Calculated properties

[r²SCAN] WMoIrNi (Pmmm) (remark: without LO-TO splitting): highest zone-center phonon = 222 cm⁻¹
[r2SCAN+D3(BJ)] Po₃TeSe₈ (C2): density = 6.570 g/cm³, mean distance to the nearest neighbour = 2.533 Å, lattice constant a = 10.81 Å, lattice constant b = 8.180 Å, lattice constant c = 7.934 Å, β of the conventional cell = 92.37 °
[HSE06+D3] Rh₂Cl₂IBr₃ (P1): highest zone-centre vibration of the computed cell = 308.8 cm⁻¹, energy of mixing from RhClI2 and RhClBr2 in the C2/m structure = 3.265 meV/atom
[r²SCAN] BaYCuS₃ (Cmcm), under +3.38% shear between [001] and [010]: static dielectric constant = 14